First-principles data

ordered Na0.25Li1.75O (Imm2, no. 44) by RPA@r2SCAN => formation energy -1.87 eV/atom